InCa₃Te₄ (Pm3̄m) | DFT (PBEsol) | cell volume per atom 30.9 Å³ per atom